SiH2Cl2/Cu(111), clean surface, adsorbed as the whole molecule, 1.14 per square nanometre; rev-vdW-DF2 (remark: the same calculation in r2SCAN+rVV10 missed its lab check); adsorption energy (negative if bound) -0.43 eV
zinc-blende GaAs (space group F-43m), H on As's site; r2SCAN with HSE06 band edges; E_ZPL (electron capture, initial charge +2) 0.70 eV; d_FC (electron capture, initial charge state +2) 0.30 eV; ⟨ħω⟩ (e⁻ capture, initial q = +2) 21 meV; classical electron capture barrier for charge state +2 0.13 eV; PL band width W(300 K) for electron capture by the +2 state 0.30 eV
Si2ON2 (space group Cmc21), interstitial P; DD-RSH-CAM (remark: a lower state may be missing; the host's gap may be too wide; this method missed its lab check); ε(+3/+2) − E_v 1.68 eV; E_c − ε(+3/+2) 6.42 eV; ε(+2/+1) − E_v 2.63 eV; E_c − ε(+2/+1) 5.48 eV; ε(+1/0) − E_v 3.65 eV; E_c − ε(+1/0) 4.46 eV
O atom adsorbed on the clean Pt(111) surface, areal density of adsorbates: 0.94 nm⁻²; vdW-DF2 (remark: the same calculation in r2SCAN+rVV10 missed its lab check); adsorption energy (negative if bound) -4.00 eV; E_ads (vs. ½ O2) -1.30 eV
rutile TiO2/SnO2 (100) superlattice, 1 and 1 cation planes in turn, stress-free, space group Cmm2; HSE06 on r2SCAN+rVV10 geometries (remark: not checked against measurements); calculated electronic band gap 3.6 eV
hexagonal wurtzite AlN having Mg on 6.25% of its cation sites and compensating vacancies on 2.08% of its N sites, zero stress, single Al45Mg3N47 SQS, monodomain state; r2SCAN+rVV10; piezoelectric tensor component e33 at fixed internal coordinates -0.36 C/m2; internal-relaxation part of the piezoelectric stress coefficient e33 1.98 C/m2; unrelaxed-ion elastic constant C33 443 GPa
Si4O5N2 glass, one Ar atom; rev-vdW-DF2 on r2SCAN+rVV10 geometries (remark: not checked against measurements; a learned potential made the glass); E_sol (most stable site, vs. free gas, < 0 if bound, median of 5 cells) -0.02 eV
AlN, substitutional beryllium on the aluminum site; r2SCAN with HSE06 band edges + a polaron self-interaction correction (remark: such peaks were too low in GaN; this method missed its lab check on levels); emission peak energy for radiative electron capture in charge state 0 3.19 eV
O vacancy near the SiO2/4H-SiC(1-100) interface, 2-coordinated site (all Si) in amorphous SiO2, 4.6 Å away from interface 2; HSE (remark: one site in one model; one charge is only metastable; this method missed its lab check); thermodynamic transition level ε(-1/-2) relative to the valence band maximum of amorphous SiO2 6.21 eV; trap depth below the conduction band of amorphous SiO2, -1/-2 transition 1.26 eV
loss of F⁻ from BF3 on gas-phase electron attachment to leave neutral BF2; ωB97M-V//ωB97X-D3(BJ) (remark: not checked against measurements); thermodynamic energy threshold E_thr at 0 K 4.00 eV
two-atom system of uncharged V and Cs in free space, state: lowest found, energy reference: free atoms; scalar-relativistic ωB97M-V (remark: not checked against measurements); interaction energy at a separation of 0.3 Å 7973.8 eV; interaction energy at a separation of 0.35 Å 5395.7 eV; interaction energy at a separation of 0.4 Å 3807.6 eV; interaction energy at a separation of 0.45 Å 2762.2 eV; interaction energy at a separation of 0.5 Å 2012.7 eV; interaction energy at a separation of 0.6 Å 1097.6 eV
amorphous In-Ga-Zn-O (In:Ga:Zn = 1:1:2), O atom (of a hydroxyl; neighbours In at 2.08 Å (which has 5 O), In at 2.28 Å (4 O), Zn at 2.29 Å (5 O); H at 0.986 Å; 0.99 Å from the defect) at interstitial H (charge -1; as a hydroxyl; nearest metals Zn at 2.3 Å, In at 2.5 Å, In at 2.8 Å, Zn at 2.8 Å and Ga at 3.1 Å); HSE06 ΔSCF on r2SCAN geometries (remark: a learned potential made the glass; it may ionize in a larger cell; metals trap two of the electrons, and in HSE06 such forms are almost never as stable as charge +1; includes a lasting rearrangement of the glass; without the cell's charged background, about 0.2 eV higher per unit of positive charge); O 1s core-level binding energy shift relative to the O average in the defect-free film 1.09 eV